DFT results

| Compound | System | Method | Remark | Result |
|---|---|---|---|---|
| S-doped InAs (F-43m, 6.6×10²⁰ cm⁻³, 3.7% of As sites substituted) | ordered neutral dopants, lattice constants fixed at pristine r2SCAN+rVV10 values | r2SCAN | not checked against measurements; rough, as the carriers share unlike valleys | average linear lattice expansion if the cell were free to relax 0.110 %; relative change in lattice parameter per unit dopant concentration 1.67 Å^3; calculated shift in band-gap energy when only the dopants' lattice strain is included -0.018 eV |
| Ir(111) (clean surface) | Si atom (in C6H14NSi; bonded to N, and to 3 Ir of the surface) of reacted SiH3(NiPr2) (split into C6H14NSi (on Ir) and 3 × H (on Ir)), adsorbate coverage of 0.98 per nm² | RPBE ΔSCF on r²SCAN+rVV10 geometries | not checked against measurements; other products may be lower | ΔBE(Si 2p3/2) vs. Si bonded to 3 H and N in SiH₃(NiPr₂)(g) (adsorbate-free surface work function added) -1.25 eV |
| perovskite SrTiO₃:Bi,Li (1 Bi_Sr + 1 Li_Sr per 8 f.u.) | most stable configuration found, fully relaxed, P4mm symmetry, pseudocubic a ≤ b ≤ c | r²SCAN+rVV10 | this method missed its lab check; the cell is polar, so this may be a frozen ferroelectric's response; omits the quantum motion that keeps real SrTiO3 non-polar | frequency of the a-polarised soft phonon 122 1/cm; b-axis soft-mode frequency 122 1/cm; frequency of the c-polarised soft phonon 158 1/cm; soft-mode dielectric strength normalised to the sum over all polar phonons (E ∥ a) 0.12; fractional soft-mode contribution to ε_ion along b 0.12; proportion of the ionic dielectric response along c arising from the soft phonon 0.26 |
| Ti(OiPr)4 adsorbed on bare TiN(100) | non-dissociative adsorption, θ = 0.56 nm⁻² | rev-vdW-DF2 | - | shortest Ti-N bond length between adsorbate and surface 1.92 Å |
| gas-phase dissociation MgCpBr → MgCp + Br | - | ωB97M-V//ωB97X-D3(BJ) | not checked against measurements | BDE at 0 K 4.30 eV |
| surface obtained from bare rutile TiO₂(110) by removing 0.9 O per nm² and incorporating 2 Cl for every O lost | reaction O(surface) + 2 HCl(g) → 2 Cl(surface) + H2O(g), surface unit cell of 1.15 nm² | RPBE//r²SCAN+rVV10 | not checked against measurements; a rebuilt layer, which a real surface needn't reach; sensitive to the slab's thickness | mean ΔE_rxn from zero up to this coverage -0.58 eV |
| reaction LaH₂(NH₂)(g) + e⁻ → LaH(NH₂)⁻(g) + H(g) | - | PBE0-D3(BJ)//ωB97X-D3(BJ) | not checked against measurements | thermochemical threshold at 0 K 2.18 eV |
| β-trisilicon tetranitride | Feᵢ, charge -2, spin 1, about Cs symmetry, nucleus: N with 3 Si at 1.70 to 1.89 Å and 1 Fe at 2.37 Å, 2.37 Å from the atom with the most spin, mean of 2 alike | DD-PBE0 on HSE06 geometries | - | isotropic hyperfine parameter A_iso of ¹⁴N 1.47 MHz; dipolar hyperfine coupling T of ¹⁴N (A∥ = A_iso + 2T) 1.39 MHz; CQ(¹⁴N) -1.70 MHz; spin density integrated over the atom's Voronoi cell 0.005 electrons |
| N on O's site in amorphous In-Ga oxide (In:Ga = 1:2) | at an O site originally bonded to Ga at 1.81 Å, Ga at 1.86 Å, In at 2.06 Å | HISS | a learned potential made the glass; not checked against measurements, and a related check on crystals missed; one site in one model | ΔE_rxn of O vacancy filling (½N₂ reference, charge 0 → -1, EF = EC, negative when favored) -0.13 eV; ΔE_rxn of O vacancy filling (½N₂ reference, charge +2 → -1, EF = EC, negative when favored) -2.00 eV |
| gaseous SiMe3Cl | name: chlorotrimethylsilane | binary-encounter-Bethe (BEB) theory on Hartree-Fock orbitals with an ωB97M-V threshold | not checked against measurements | electron-impact total ionization cross section (TICS) at 12 eV 0.369 Å²; electron-impact total ionization cross section (TICS) at 15 eV 1.61 Å²; electron-impact total ionization cross section (TICS) at 20 eV 5.22 Å²; electron-impact total ionization cross section (TICS) at 30 eV 10.3 Å²; electron-impact total ionization cross section (TICS) at 50 eV 14.3 Å²; electron-impact total ionization cross section (TICS) at 70 eV 15.0 Å² |
| In-Zn-O in the amorphous phase (In:Zn at. ratio 1:1) | O atom (bonded to 4 In; 2.72 Å from the defect) at an O vacancy (charge +2; the missing O was bonded to 4 In; nearest metals In at 2.3 Å, In at 2.3 Å, In at 2.3 Å, In at 2.5 Å and In at 3.3 Å) | r2SCAN | such values missed their lab check; a learned potential made the glass; the structure isn't a minimum in HSE06; includes a lasting rearrangement of the glass | C_Q(¹⁷O) 3.21 MHz; asymmetry parameter η of the electric field gradient tensor 0.64 |
| Ba-substituted perovskite SrTiO₃ (3 Ba on Sr sites per 4 formula units) | lowest arrangement found, (111) film at +2% biaxial strain, space group Pm, pseudocubic axes a ≤ b ≤ c | r²SCAN+rVV10 | not checked against measurements; for one orientation of the dopants; the cell is polar, so this may be a frozen ferroelectric's response; omits the quantum motion that keeps real SrTiO3 non-polar; includes local shifts around the defects | ionic polarisation using formal charges 28.1 μC/cm² |